Fm-3m KCl(100) on Immm K2PtS2(001) by r²SCAN+rVV10 with HSE06 band edges → hole barrier from KCl into K2PtS2 -3.35 eV, electron barrier from K2PtS2 into KCl 0.834 eV
Fm-3m K2O(110) on P4/nmm BaHBr(001) by r²SCAN+rVV10 with HSE06 band edges → hole barrier from K2O into BaHBr 1.37 eV, electron barrier from BaHBr into K2O 0.501 eV
rhombohedral MgB9N(0001) with a tetragonal MgF2(101) overlayer by r²SCAN+rVV10 with HSE06 band edges → hole barrier from MgF2 into MgB9N -5.17 eV, electron barrier from MgB9N into MgF2 2.11 eV
tetragonal PbTiO3(100) with a cubic AgBr(100) overlayer by r²SCAN+rVV10 with HSE06 band edges → hole barrier from AgBr into PbTiO3 0.685 eV, electron barrier from PbTiO3 into AgBr -0.229 eV
R-3 CaSnO3(0001) on Pbam Ca2SnO4(010) by r²SCAN+rVV10 with HSE06 band edges → hole barrier from CaSnO3 into Ca2SnO4 -0.437 eV, electron barrier from Ca2SnO4 into CaSnO3 -0.108 eV
tetragonal Ga2AsP(001) [zincblende (100)] with a TiO2(112) [I41/amd] overlayer by r²SCAN+rVV10 with HSE06 band edges → hole barrier from TiO2 into Ga2AsP -3.05 eV, electron barrier from Ga2AsP into TiO2 -1.22 eV
hexagonal CuAlO2(10-10) with a cubic AlP(110) overlayer by r²SCAN+rVV10 with HSE06 band edges → hole barrier from AlP into CuAlO2 0.531 eV, electron barrier from CuAlO2 into AlP -0.707 eV
Pnma SrCO3(101) on Pnma NdBO3(101) by r²SCAN+rVV10 with HSE06 band edges (remark: 4f levels left out) → hole barrier from SrCO3 into NdBO3 -0.332 eV, electron barrier from NdBO3 into SrCO3 -0.353 eV
Fm-3m KBr(110) on F-43m GaAs(110) by r²SCAN+rVV10 with HSE06 band edges → hole barrier from KBr into GaAs -2.47 eV, electron barrier from GaAs into KBr 1.74 eV
tetragonal Zr3GeO8(001) with a rhombohedral CdCN2(01-12) overlayer by r²SCAN+rVV10 with HSE06 band edges → hole barrier from CdCN2 into Zr3GeO8 2.13 eV, electron barrier from Zr3GeO8 into CdCN2 0.00801 eV
Fm-3m BaO(100) on Amm2 BaTiO3(100), fit 3 by r²SCAN+rVV10 with HSE06 band edges → hole barrier from BaO into BaTiO3 0.0431 eV, electron barrier from BaTiO3 into BaO -0.245 eV
cubic La2Zr2O7(110) with a tetragonal InGaP2(112) [zincblende (110)] overlayer by r²SCAN+rVV10 with HSE06 band edges → hole barrier from InGaP2 into La2Zr2O7 2.80 eV, electron barrier from La2Zr2O7 into InGaP2 -0.963 eV